| Compound | Space group | System | Method | Remark | Substitutional energy [eV] |
|---|---|---|---|---|---|
| rhombohedral SrHfP2 | R-3m, No. 166 | europium on the strontium site, 1 of 7 replaced | PBEsol | - | -0.6 |
| Na4HgP2 | R-3m | Si substituting for P, 1 in 8 | AM05 | doubtful: it includes the strain energy of another functional's geometry | 2.0 |
| tetragonal ZrO2 | - | bismuth on the zirconium site, 1 of 8 replaced | PBE | doubtful: it includes the strain energy of another functional's geometry | 7.9 |
| monoclinic MgSnO2 | Pm, No. 6 | indium on the magnesium site (site 2 of 3), 1 of 6 replaced | optB86b-vdW | doubtful: it includes the strain energy of another functional's geometry | 3.7 |
| rhombohedral ordered Cd0.5Hg0.5Se0.5Te0.5 | R3m, No. 160 | bismuth on the selenium site, 1 of 7 replaced | PBE | - | 1.9 |
| thenardite (Na2SO4) | Fddd | N substituting for O, 1 in 16 | SevenNet-0 (machine-learned potential) | - | 4.6 |
| ZrSiC2 | R3m | Al substituting for Si, 1 in 7 | MACE-MPA-0+D3(BJ) (machine-learned potential) | - | 0.1 |
| MgCdTe2 | P-4m2 | Ag substituting for Mg, 1 in 8 | PET-OMat-S (machine-learned potential) | - | 1.7 |
| 4H-Ge | P63/mmc | As substituting for Ge (site 1 of 2), 1 in 32 | PBEsol | doubtful | 0.3 |
| orthorhombic CdZn2O3 | Imm2, No. 44 | indium on the zinc site, 1 of 10 replaced | PBEsol | - | 0.1 |
| HfNi2Si2 | I4/mmm | Co substituting for Ni, 1 in 10 | PW91 | doubtful: it includes the strain energy of another functional's geometry | 0.2 |
| ordered GaSe0.75S0.25 | - | germanium on the gallium site (site 4 of 4) in a sheet, 1 of 16 replaced | MACE-MPA-0 (machine-learned potential) | - | 1.0 |